formula  symmetry  case  method  remark  result
NaAg3O2  Ibam  (010) surface  r²SCAN  -  surface energy γ 0.80 J/m^2
Ir8Fe3 (31-2)  C2/m  -  r²SCAN  -  surface energy γ 2.34 J/m^2
MoZrN  P4/nmm  -  r²SCAN  -  G 145 GPa; E 367 GPa
YBi(PO4)2  I-4m2  -  HSE06  -  formation energy per atom -2.56 eV per atom
Hf3ScN4  Cmmm  -  r²SCAN  -  optical transmission window width above the lowest-energy plasmon 0.15 eV; bandwidth of hyperbolic dispersion 0.00 eV; chroma √(a*² + b*²) 16; lightness in CIE L*a*b* colour space 97; CIELAB a* -6; CIELAB yellow-blue coordinate b* 15
Hg2CuBS4  I-42m  -  r2SCAN+D4  -  density ρ 6.52 g/cc; energy above the convex hull of competing phases 80 meV/atom
La2CuIrO6  P21/c  -  r2SCAN, with independent particles  -  193 nm k value of the film 0.87; real part of the film's complex refractive index at 193 nm 2.35; film thickness required to reach an optical density of 3 at 193 nm 119 nm
Cu3AsSe2S2  Pmn21  -  Boltzmann equation in r2SCAN  without scattering by electrons  κL,max/κL,min (r2SCAN, 300 K) 1.23; smallest principal value of the lattice thermal conductivity tensor at 300 K calculated with the r²SCAN functional 2.31 W m⁻¹ K⁻¹; orientation-averaged phonon thermal conductivity at 300 K from r²SCAN Boltzmann transport calculations 2.65 W m⁻¹ K⁻¹